First-principles data

DFT-LDA predicts that a 2D slab of tetragonal ZnSr2O2I2 (I4/mmm) (thickness 1 layer) has a valence band maximum below the vacuum level of 5.52 eV.